r²SCAN+D3(BJ)-ATM predicts that Cd3Be3S2Se4 (P3m1) has an effective mass of electrons of 0.22 m0.
optB88-vdW predicts that rhombohedral ordered PtS₁.₇₅Te₀.₂₅ (R3m, #160) has an effective mass of electrons of 0.35 m0.
PBEsol gives tetragonal ZrSi₄C₅ (I-4, #82) an effective mass of electrons of 0.80 m0.
WC predicts that orthorhombic HfSn₂GeO₈ (Cmmm, #65) has an effective mass of electrons of 0.26 m0.
PBEsol predicts that monoclinic In₂HfCl₂Br₄ (C2/m, #12) (remark: doubtful) has an effective mass of electrons of 1.26 m0.
optB88-vdW predicts that cubic CdAgRhH₆ (F-43m, #216) has an effective mass of electrons of 0.64 m0.
LDA gives tetragonal Ba₂MgS₂Br₂ (I4/mmm, #139) an effective mass of electrons of 0.71 m0.
r²SCAN gives monoclinic Sr₂YAlAg₂Se₆ (Cm, #8) an effective mass of electrons of 0.46 m0.
BEEF-vdW gives CsKPH (P3m1) an effective mass of electrons of 0.30 m0.
PBEsol predicts that tetragonal ordered Zn₂Sn₀.₅Si₀.₅O₄ (I-4, #82) has an effective mass of electrons of 0.26 m0.
PBEsol gives tetragonal ordered MgTe₀.₅Se₀.₅ (P4/nmm, #129) ((2+2) SL) an effective mass of electrons of 0.25 m0.
PBEsol gives hexagonal KCuS (P-6m2, #187) an effective mass of electrons of 0.14 m0.
HSE06 gives rhombohedral Sr₃Bi₂O₈ (R-3m, #166) an effective mass of electrons of 0.36 m0.
LDA gives monoclinic Ca₂PbBr₆ (C2/m, #12) an effective mass of electrons of 0.77 m0.
r²SCAN gives tetragonal NaBaAgSnS₄ (I-4, #82) an effective mass of electrons of 0.33 m0.
rMS-RPBEl gives MgBeSi2As4 (I-4) an effective mass of electrons of 0.39 m0.
r²SCAN gives trigonal ordered Cd₀.₁₂₅Hg₀.₃₇₅Zn₀.₅Se (P3m1, #156) (remark: doubtful: the gap is so narrow that the bands may be inverted) an effective mass of electrons of 0.04 m0.
TASK gives monoclinic LuAlTa₂O₈ (P2/m, #10) (remark: doubtful) an effective mass of electrons of 1.05 m0.
r²SCAN predicts that rhombohedral Ba₂CaB₂O₆ (R-3m, #166) has an effective mass of electrons of 0.53 m0.
LDA predicts that NaTlSeS2 (Cc) has an effective mass of electrons of 0.31 m0.
AM05 predicts that rhombohedral ordered ZnS₀.₂₅Se₀.₅Te₀.₂₅ (R3m, #160) has an effective mass of electrons of 0.10 m0.
r²SCAN predicts that orthorhombic cadmium gallate (Imma, #74) has an effective mass of electrons of 0.22 m0.
HSE06+D3(BJ) gives monoclinic TlGaO₂Cl₂ (C2/c, #15) an effective mass of electrons of 0.30 m0.
PBEsol gives trigonal ordered Ca₂BO₃Br₀.₅Cl₀.₅ (P3m1, #156) an effective mass of electrons of 0.49 m0.